magnesium telluride (MgTe) in R-3m, temperature: 900, bands: hse06, carriers: electrons, doping: 19 / phonons at Γ and the response to a field (r2SCAN) / zero-frequency dielectric constant ε(0) given to AMSET 20.1 / effective PO phonon energy ħω_PO 31 meV
CsNaSn2Sb2 in R-3m / phonons at Γ and the response to a field (r2SCAN+rVV10) / zero-frequency dielectric constant ε(0) given to AMSET 14.3 / effective PO phonon energy ħω_PO 14 meV
rhombohedral germanium monoselenide, temperature: 300, bands: hse06, carriers: holes, doping: 19 / phonons at Γ and the response to a field (r2SCAN+rVV10) / zero-frequency dielectric constant ε(0) given to AMSET 59.1 / effective PO phonon energy ħω_PO 23 meV
ScInO3 in R-3 / phonons at Γ and the response to a field (r2SCAN) / zero-frequency dielectric constant ε(0) given to AMSET 14.9 / effective PO phonon energy ħω_PO 77 meV